Sr2LaMnGeF5 (P63mc); r2SCAN+U; magnetic moment 0.00 μB/atom
CoSiO4 (I-4); r2SCAN; magnetic moment 0.00 μB/atom
Ru2O5 (Pbam); r2SCAN; magnetic moment 0.00 μB/atom
GaGe2 (P-3m1); r2SCAN; magnetic moment 0.00 μB/atom
SrMoO2 (P4/mmm); r2SCAN+U; magnetic moment 0.00 μB/atom
MgInZrN3 (R3m); r2SCAN; magnetic moment 0.00 μB/atom
MnInO(AsO4) (Cc); r2SCAN+U+rVV10; magnetic moment 0.00 μB/atom
Hf2GeN4 (Fddd); r2SCAN; magnetic moment 0.00 μB/atom
SrSnNbN3 (Pnma); r2SCAN; magnetic moment 0.00 μB/atom
CoAsO4 (I41md); r2SCANh; magnetic moment 0.00 μB/atom
Nb4Si (P21/m); r2SCAN; magnetic moment 0.00 μB/atom
Y4Rh7Ge6 (Im-3m); r2SCAN; magnetic moment 0.00 μB/atom
LiCrTe2 (Fd-3m); r2SCAN+rVV10; magnetic moment 0.75 μB/atom
MgNi2O4 (Imma); r2SCAN+U; magnetic moment 0.00 μB/atom
Sr5Bi6NiO12Cl6 (Amm2); r2SCAN+rVV10; magnetic moment 0.00 μB/atom
La2NiRuO6 (P21/c); r2SCANh; magnetic moment 0.00 μB/atom
C1b MnNiSb; r2SCAN; magnetic moment 1.35 μB/atom [experimental value: saturation moment per atom 1.28 μB (C1b)]
GaSi5 (Pm-3n); r2SCAN; magnetic moment 0.00 μB/atom
Cr2SnGe (Pmma); r2SCAN; magnetic moment 0.00 μB/atom
ordered Ba0.6Ca0.4O (C2/m); r2SCAN; magnetic moment 0.00 μB/atom
Cs3BiTe3 (P213); r2SCAN+rVV10; magnetic moment 0.00 μB/atom
LaInGa2O6 (Pnma); r2SCAN; magnetic moment 0.00 μB/atom
PtRh2Se5 (P-1); r2SCAN+rVV10; magnetic moment 0.00 μB/atom
Ca4NiO5 (C2/m); r2SCAN+U (remark: the magnetic order is undecided); magnetic moment 0.20 μB/atom